When the (001) surface of ZrTiC (C2/m) (10.8 Å film) is calculated with SOGGA, the density of states within about 0.2 eV of the Fermi energy is 0.914 states/eV per atom.

We ran GGA-PBEsol on a substitutional Hf impurity at the Zr site (13-fold site) in Zr$_{6}$CoIn$_{2}$ (P$\bar{6}$2m) (1/18 substitution) and found that its substitution energy E$_{sub}$ is 0.2 eV.

We ran r²SCAN-L on SrSnSeS (Cm) (remark: doubtful: it includes the strain energy of another functional's geometry) and found that its ΔE$_{f}$ is -1.4 eV atom⁻¹.

When the (100) surface of SrPdP (I41md) (6.3 Å film) is calculated with HSE, the theoretical band gap is 0.0 eV.

When the (110) facet of BaZnIn$_{4}$ (Cmcm) (film thickness 9.0 Å) is calculated with LDA (remark: doubtful: it includes the strain energy of another functional's geometry), the E$_{surf}$ is 0.8 J/m2.

When In$_{2}$Sn$_{5}$ (Immm) is calculated with LDA (remark: doubtful: it includes the strain energy of another functional's geometry), the ΔE$_{f}$ is 0.1 eV atom⁻¹.

When MoRu$_{3}$ (Cmcm) is calculated with r²SCAN, the density of states within about 0.4 eV of the Fermi energy is 0.947 states/eV per atom.

When YMoN$_{3}$ (P2$_{1}$/m) is calculated with TASK, the average electron effective mass is 0.78 m_e.

When I incorporated on the Te sublattice (ITe) in Ir₂AuTe₄ (Fd-3m, #227) (1 of 32 replaced) is calculated with r²SCAN+SOC, the density of states within about 0.4 eV of the Fermi energy is 0.298 states/eV per atom.

We ran PBEsol+DMFT on NbW$_{3}$S$_{5}$Te$_{3}$ (P3m1) and found that its largest persistent d-electron local moment in the paramagnet is 0.301 Bohr magnetons and its instantaneous d-shell moment (maximum over sites) is 1.727 Bohr magnetons.

We ran r²SCAN on the (100) facet of RuB (Immm) (film thickness 7.2 Å) and found that its nearest-neighbor distance averaged over all atoms is 1.975 Å, its slab thickness between the outermost nuclei is 5.620 Å and its minimum interatomic distance is 1.800 Å.

When a substitutional Hg impurity at the Tl site in KTlTe$_{5}$ (Cm) (1/4 substitution) is calculated with PET-MAD-S 1.6 (machine-learned potential), the substitution energy E$_{sub}$ is 1.0 eV.

We ran r²SCAN on a neutral Bi vacancy in Mg$_{2}$BiO$_{4}$ (I4$_{1}$/amd) (pure-element reservoirs, 28-atom supercell) and found that its ΔE$_{f}$ is 7.4 eV.

When the (100) facet of In$_{2}$PAs (Pmn2$_{1}$) (film thickness 4.2 Å) is calculated with HSE, the E$_{vac}$ − E$_{CBM}$ is 3.3 eV.

We ran PET-OMat-S (machine-learned potential) on MgCd$_{3}$Zn$_{2}$Te$_{4}$S$_{2}$ (Cm) and found that its transverse acoustic velocity v$_{T}$ in polycrystalline form is 1.820 km/s and its Debye temperature from elastic constants is 195.4 K.

When the (101) surface of PdTl2 (I4/mcm) (8.7 Å film) is calculated with r²SCAN, the density of states within about 0.2 eV of the Fermi energy is 0.514 states/eV per atom.

We ran PBEsol+D3(BJ) on Mg2HgZnS4 (P3m1) (remark: doubtful: it includes the strain energy of another functional's geometry) and found that its ΔE$_{f}$ is -1.0 eV atom⁻¹.

We ran r²SCAN on Ni$_{2}$Pd$_{2}$Au$_{3}$In$_{2}$ (Cm) and found that its density of states within about 0.4 eV of the Fermi energy is 0.536 states/eV per atom, its G$_{H}$ is 32.70 GPa, its isotropic Young's modulus in the Voigt–Reuss–Hill (VRH) scheme is 91.63 GPa, its energy relative to the composition-weighted average of Pd$_{4}$Au$_{3}$In$_{2}$ and Ni$_{4}$Au$_{3}$In$_{2}$ in their C2/m forms is 25.56 meV/atom, its Poisson's ratio (Voigt–Reuss–Hill average) is 0.401 and its polycrystalline longitudinal sound velocity is 3.849 km/s.

We ran GGA-PBEsol on a slab cut parallel to the (100) plane of AuGeTe$_{4}$ (thickness: approx. 10 Å, indexing: ordered cell, substitution: S for outermost Te) and found that its WF is 5.8 eV.

When the (100) surface of Ag2Al (P4/nmm) (5.7 Å film) is calculated with WC (remark: doubtful: it includes the strain energy of another functional's geometry), the E$_{surf}$ is 1.0 J/m2.

We ran r²SCAN on P substituting for S (next to 1 Mo and 2 Nb) in a sheet of NbMoS2Se2 (1 in 12) and found that its lattice constant a is 3.354 Å, its b-axis length is 5.810 Å, its out-of-plane distance between the outermost atoms is 3.286 Å, its mean distance between the dopant and its 3 nearest neighbours is 2.404 Å and its areal strain based on area per atom is 0.260 %.

When a substitutional Hg impurity at the Ga site in LaPdGa (P$\bar{6}$m2) (1/12 substitution) is calculated with TM, the density of states within about 0.4 eV of the Fermi energy is 0.780 states/eV per atom.

We ran HSE on a substitutional Fe impurity at the Cu site in MgCu$_{4}$In (F$\bar{4}$3m) (1/16 substitution) and found that its density of states within about 0.4 eV of the Fermi energy is 0.346 states/eV per atom, its spin polarization ratio near the Fermi energy is -1.83 %, its cell spin magnetic moment is 2.629 Bohr magnetons and its maximum site-projected spin moment is 3.089 Bohr magnetons.

When a neutral Te vacancy in MnTe$_{2}$S$_{6}$ (C2/m) (pure-element reservoirs, 27-atom supercell) is calculated with rVV10, the ΔE$_{f}$ is 2.0 eV.